Calculated properties

a-InGaZnO4 cooled at a rate of 270 × 10¹² K/s, Zn atom (bonded to 4 O; to 3 O without the defect; 3.68 Å from the defect) at interstitial H (charge -1; as a hydroxyl; nearest metals Zn at 2.4 Å, Ga at 2.4 Å, Ga at 2.8 Å, Ga at 3.4 Å and Ga at 3.6 Å) | r²SCAN (remark: such values missed their lab check; a learned potential made the glass; metals trap two of the electrons, and in HSE06 such forms are almost never as stable as charge +1; includes a lasting rearrangement of the glass) | zinc-67 quadrupolar coupling C_Q 41.3 MHz | η (EFG) 0.11